Calculated properties

We ran DFT (r2SCAN) on hexagonal MgB2 and found that its magnetic moment is 0.00 μB per atom.
When NaTa(BO3)2 in P-31c (temperature: 300) is calculated with DFT (r2SCAN), the lattice thermal conductivity in its best direction at 300 K by the Boltzmann equation in r2SCAN is 6.89 W/(m K), the lattice thermal conductivity in r2SCAN at 300 K in the worst direction is 1.94 W/(m K), the ratio of the lattice thermal conductivity in r2SCAN at 300 K in the best direction to that in the worst is 3.5, the mean lattice thermal conductivity with one isotope of each element at 300 K by the Boltzmann equation in r2SCAN is 5.26 W/(m K), the mean width of the phonons, as a share of their frequency, in r2SCAN at 300 K is 2.5 % and the share of the lattice thermal conductivity that is tunnelling between modes at 300 K by the Boltzmann equation in r2SCAN is 6 %.
We ran DFT (r2SCAN) on tetragonal LuCo2B2 in I4/mmm, no. 139 and found that its density is 9.47 g/cm³, its energy above competing phases is -33 meV/atom, its cohesive energy is 5.77 eV/atom and its states at Fermi level is 0.31 per eV per atom.
We ran DD-RSH-CAM with spin-orbit coupling on Ba2CdSe3 in Pnma and found that its calculated band gap is 3.04 eV.
We ran DFT (r2SCAN) on tetragonal Ba2PdH6 in I4/mmm, no. 139 and found that its magnetic moment is 0.00 μB per atom.
We ran DFT (r2SCAN) on tetragonal Zr2Pd2GaBi in I-42d, no. 122 and found that its magnetic moment is 0.00 μB per atom.
We ran DFT (r2SCAN) on orthorhombic NaLiUO4 in Pmc21, no. 26 and found that its volume is 13.0 Å³ per atom.
We ran DFT (r2SCAN) on tetragonal Hf2CoGa8 in P4/mmm, no. 123 and found that its calculated band gap is 0.00 eV.
When orthorhombic LiZr2N3 in Cmcm, no. 63 is calculated with DFT (r2SCAN), the magnetic moment is 0.00 μB per atom.
We ran DFT (r2SCAN) on Y2Zr3O9 in P1 (remark: without LO-TO splitting) and found that its highest zone-center phonon is 734 cm⁻¹.
We ran DFT (PBEsol) on GeP3 in R-3m and found that its phonon-limited resistivity at 300 K is 23.9 μΩ cm.
We ran DFT (PBEsol) on monoclinic NaPdPb in P21/m, no. 11 and found that its volume is 24.9 Å³ per atom.